r²SCAN gives an O atom (bonded to 4 In; 2.64 Å from the defect) at interstitial H (charge -1; as a hydroxyl; nearest metals In at 2.5 Å, In at 2.6 Å, In at 2.8 Å, In at 2.8 Å and Zn at 3.4 Å) in amorphous InGaZnO_x (In/Ga/Zn molar ratio 10/1/1) (remark: not checked against measurements; a learned potential made the glass; it may ionize in a larger cell; metals trap two of the electrons, and in HSE06 such forms are almost never as stable as charge +1; without the cell's charged background, about 0.2 eV higher per unit of positive charge; with the core hole its sign may differ) an initial-state chemical shift of the O 1s binding energy from its mean in the defect-free film of -0.03 eV and an initial-state O 1s core-level binding energy shift relative to the same atom in the defect-free structure of -0.20 eV. transition-state theory on optB88-vdW//r²SCAN+rVV10 predicts that the reaction [C4H9S]* + Mo(MeCp)(CO)2(NO) → [C4H9S]Mo(MeCp)(CO)(NO)* + CO (Mo(MeCp)(CO)2(NO) = dicarbonyl(methylcyclopentadienyl)(nitrosyl)molybdenum) at a full inhibitor layer of butanethiol (bound by BuSH → C4H9S* + ½ H2; 5.6 per nm²), less one molecule per cell, on TiN(100) (clean surface) (at a gas pressure of 10 Pa, in a 1.78 nm² simulation cell) (remark: not checked against measurements; an unconfirmed saddle; other bonds change too; the reference layer relaxed to a lower form; with estimated vibrations) has a log10 of the net rate per site in s⁻¹ at 150 °C, ignoring competing reactions of -22.7, a log10 of the net rate per site in s⁻¹ at 250 °C, ignoring competing reactions of -19.0 and a log10 of the net rate per site in s⁻¹ at 350 °C, ignoring competing reactions of -16.5. r²SCAN+rVV10 predicts that 2-atom Pd cluster on the Cu(100) surface (best structure from the search, no reaction with the substrate) (remark: this method missed its lab check; this method wrongly makes the bulk metal magnetic) has a formation energy per atom relative to the bulk metal of 0.33 eV. DD-PBE0 on HSE06 geometries gives Al at the Si position in hafnon (hafnium silicate) (charge +1, spin 1, about C2 symmetry, nucleus: O with 1 Si at 1.63 Å and 2 Hf at 2.11 to 2.32 Å, 2.79 Å from the atom with the most spin, mean of 2 alike) (remark: a lower, rearranged state exists) an isotropic part of the ¹⁷O hyperfine tensor of -2.62 MHz, an anisotropic part b of the ¹⁷O hyperfine interaction (A∥ = a_iso + 2b) of -2.97 MHz, a quadrupolar coupling constant χ of oxygen-17 of 2.98 MHz and a spin density integrated over the atom's Voronoi cell of 0.031 electrons. HSE predicts that substitutional F at the O site in a-InGaZnO with In:Ga:Zn = 3:1:2 (mean across sites) (remark: a learned potential made the glass; not checked against measurements; some sites trap no further electrons; some of its traps are shallow in r2SCAN, and may ionise in a larger cell) has a trap depth Ec − Et (+1/-1) of -0.84 eV. RPBE gives phosphorus solute at the Σ5 (210)[001] coincidence-site-lattice symmetric tilt boundary in bcc molybdenum (Γ = 1/0.89 atoms/nm²) (remark: only its sign in r2SCAN was checked against measurements) a Rice-Wang change in cleavage work per impurity atom (negative when embrittling), impurity left in place on cleavage of -0.54 eV. r²SCAN+rVV10 gives the band of the twist of SiH2 bonded to two Ge (one mode per cell) at the reacting site after the step SiH2(g) → SiH2* (at neighbouring atoms of two dimers in one row (bare Ge and bare Ge)) on clean Si(001)-2×1 (2.4 nm² cell) (remark: not checked against measurements; this method's intensities are noisy on Si and Ge, and weak ones by twofold or more; the product may have lower forms) an infrared intensity per cell for polarization perpendicular to the surface of 0.2 km/mol. HSE06 on r²SCAN geometries gives an In atom (bonded to 5 O; 3.26 Å from the defect) at interstitial H (charge -1; as H on metal; nearest metals Zn at 1.6 Å, In at 2.0 Å, Zn at 2.3 Å, Zn at 2.8 Å and In at 3.3 Å) in amorphous oxide of In and Zn in the atomic ratio 1:2 (remark: such values missed their lab check, which had only other elements; a learned potential made the glass; usually not the lowest form at this charge) a QCC C_Q for In-115 of 102 MHz. r²SCAN predicts that Al solute atom at the [0001]-tilt Σ7 (21-30) symmetric GB in hexagonal close-packed Ru (preferred segregation site, areal solute density 1/0.61 nm⁻²) has a minimum Al-Ru distance from the solute of 2.66 angstrom, an Al solute charge from Bader analysis of 1.72 e and a Voronoi polyhedral volume of the Al solute atom of 16.8 Å³. transition-state theory with Eckart tunneling on r²SCAN-D4//ωB97X-D3(BJ) predicts that the gas-phase reaction HfCl4 + Si(OCH3)(OSiH3)3 → Hf(CH3O)Cl3 + SiCl(OSiH3)3 (second reactant: a molecular model of a methoxy group; surface modeled: silica) (remark: not checked against measurements; another of the model's groups binds in the highest saddle, which may lie too low; overstated, as the saddle lies below the reactants) has a log₁₀ of the second-order rate constant (cm³ molecule⁻¹ s⁻¹) in the infinite-pressure limit at 100 °C of -20.2, a log₁₀ of the second-order rate constant (cm³ molecule⁻¹ s⁻¹) in the infinite-pressure limit at 200 °C of -19.6, a log₁₀ of the second-order rate constant (cm³ molecule⁻¹ s⁻¹) in the infinite-pressure limit at 300 °C of -19.1 and a log₁₀ of the second-order rate constant (cm³ molecule⁻¹ s⁻¹) in the infinite-pressure limit at 400 °C of -18.7. ωB97M-V/SMD//B3LYP-D4 predicts that the second intermediate in the aqueous cleavage of the Zr-O bond of ZrF3-OZr(OH)3 (a cluster model of ZrO2) by HF with H3O⁺ (3 further explicit waters, etchant at 1 mol/L, its parts already together, a path on which the metal first binds the new group; at this point: with the bond whole and a new group other than water on the metal) has a Wiberg bond order (WBO) of the zirconium–oxygen bond to the leaving group of 0.24, an IAO charge on the central Zr atom of 1.93 e and a partial charge on the leaving oxygen from intrinsic atomic orbital analysis of -0.68 e. CCSD(T)//ωB97X-D3(BJ) gives the gas-phase dissociation InCl(NH2) → In(NH2) + Cl (remark: not checked against measurements) a bond dissociation energy at 0 K of 2.18 eV.